DFT results

Zn2GeO4 in R-3 was studied in r2SCAN + spin-orbit coupling, where its valence spin splitting equals 0.00 meV, its valence spin splitting coefficient α equals 0.00 eV Å, its conduction spin splitting equals 0.00 meV and its conduction spin splitting coefficient α equals 0.00 eV Å.

KNaBe₂F₆ in C2/c, no. 15 was studied in r2SCAN shifted to the HSE06 gap, where its refractive index at long wavelengths equals 1.35, its electronic permittivity equals 1.83, its refractive index at 589 nm equals 1.36, its birefringence at long wavelengths equals 0.003, its birefringence at 589 nm equals 0.003 and its Abbe number equals 140.

C₁₀H₁₀HgI₂N₄ in P-1, no. 2 was studied in r2SCAN+rVV10, where its energy above hull equals 260 meV/atom, its cohesive energy equals 4.57 eV/atom, its density equals 3.05 g/cm³ and its formation energy with spin-orbit coupling equals -0.004 eV/atom.

TaNiRhIr in Pmmm, no. 47 was studied in r2SCAN meta-GGA, where its bulk modulus equals 285 GPa.

Within r2SCAN meta-GGA, Ba₄AgSb₃O₁₂ in Im-3m, no. 229 is found to have an electron density of states mass of 0.26 m_e, an effective density of conduction states at 300 K of 3.4e+18 per cm³, a distance to the next conduction band of 3.73 eV, a hole mass of 1.5 m_e, a hole density of states mass of 2.3 m_e and an effective density of valence states at 300 K of 8.6e+19 per cm³.

Within r2SCAN meta-GGA, Ca3Ag7Al2 in R-3m is found to have a permittivity at 633 nm (ε1) of -15 and a permittivity at 633 nm (ε2) of 10.

Within r2SCAN meta-GGA, Ni₈RhPt₂ in C2/m, no. 12 is found to have a plasma frequency of 4.93 eV, a rms Fermi velocity of 3.14 ×10⁵ m/s, a resistivity times mean free path of 8.27 ×10⁻¹⁶ Ω m², a lowest plasma frequency of 4.80 eV, a highest plasma frequency of 5.13 eV and a resistivity times mean free path along best axis of 7.75 ×10⁻¹⁶ Ω m².

Within r2SCAN+rVV10, CoIn6Bi2 in P-62m is found to have a sizes of spin moments (with spin-orbit coupling, Co) of 0.94 μB.

MoNi₁₄Al in P4/mmm, no. 123 was studied in r2SCAN meta-GGA, where its net magnetic moment equals 0.38 μB/atom.

Within HSE06 hybrid DFT, K₃CmO₃ in Imma, no. 74 is found to have a computed least direct gap of 1.99 eV.

KBaCo₂Br₈ in P-1, no. 2 was studied in r2SCAN+U+rVV10, where its volume equals 31.6 Å³/atom.

CaTbMo₂O₈ in I-4, no. 82 was studied in HSE06 hybrid DFT (remark: 4f levels left out), where its computed band gap equals 1.58 eV.